First-principles data

NiAs-type PtBi (space group P63/mmc) | DFT-r2SCAN | share of sunlight that a flat surface absorbs: 29 % | plasmonic quality −ε1/ε2 at 1550 nm: 1.30 | reflectance at 1550 nm: 86 % | contrast of the reflectance between polarisations at 1550 nm: 5 points | ratio of the second-greatest to the greatest of the three principal plasma energies: 1
Li2PtGa2 (space group R-3m) | DFT-r2SCAN | share of sunlight that a flat surface absorbs: 33 % | plasmonic quality −ε1/ε2 at 633 nm: 0.57 | reflectance at 633 nm: 61 % | transmittance of daylight through a film 10 nm thick: 36 % | contrast of the reflectance between polarisations at 633 nm: 14 points | ratio of the second-greatest to the greatest of the three principal plasma energies: 1
orthorhombic PdY5Te4 (space group Cmcm) | DFT-r2SCAN | share of sunlight that a flat surface absorbs: 57 % | plasmonic quality −ε1/ε2 at 633 nm: 0.00 | reflectance at 633 nm: 33 % | transmittance of daylight through a film 10 nm thick: 57 % | contrast of the reflectance between polarisations at 633 nm: 5 points | ratio of the second-greatest to the greatest of the three principal plasma energies: 0.98
Ti7Fe16AlSi8 (space group Fm-3m) | DFT-r2SCAN | share of sunlight that a flat surface absorbs: 49 % | plasmonic quality −ε1/ε2 at 633 nm: 0.00 | reflectance at 633 nm: 50 % | contrast of the reflectance between polarisations at 633 nm: 0 points | ratio of the second-greatest to the greatest of the three principal plasma energies: 1